crystal & symmetry & system & method & remark & result \\
\hline
ligand substitution in aqueous medium ([WO(OH)3(H2O)2] + C6H8O7 ⇄ [WO(C6H6O7)(OH)(H2O)] + 3 H2O) & - & ligand, in any protonation state: citrate & PBE0-D3(BJ)/SMD//B3LYP-D4 with no outer waters & not checked against measurements, and ωB97M-V/SMD's mean absolute error on binding constants is 9.3 log units & log_10 K (25 °C) 9.2 \\
AlN & F$\bar{4}$3m, no. 216 & interstitial Li atom at an intrinsic stacking fault (ISF) on (111), q = +1, with respect to the lowest-energy bulk site on the polar fault's low-energy side & r2SCAN (VASP) & not checked against measurements; uncertain by about 0.02 eV from the potential step across the fault & site energy at 13.5 Å from the fault center toward the cation face, next to 4 Al and 6 N 1.559 eV; site energy E$_{site}$ for a position adjacent to 4 N and offset 13.6 Å from the middle of the fault toward the anion-polar face 0.520 eV \\
amorphous ternary oxide containing indium and zinc in a mole ratio of 1 to 3 & - & Zn atom (bonded to 4 O; 2.87 Å from the defect) at two interstitial H from a split H2 (charge 0; as one H on metal and a hydroxyl; the metals nearest to either H are Zn at 1.6 Å, Zn at 1.7 Å, Zn at 2.5 Å, Zn at 2.5 Å and In at 2.7 Å) & HSE06 on r2SCAN geometries & such values missed their lab check; a learned potential made the glass; includes a lasting rearrangement of the glass & C_Q (e²qQ/h) of ⁶⁷Zn 23.3 MHz \\
ordered Ga$_{0.5}$Al$_{0.5}$Sb & P$\bar{4}$m2, no. 115 & Ti-for-Al substitution, ordered structure, atoms exchanged with the bulk elements & r2SCAN+rVV10 with HSE06 band edges & not checked against measurements & midgap formation energy 0.98 eV; equilibrium charge state for a mid-gap Fermi level 0.00 e \\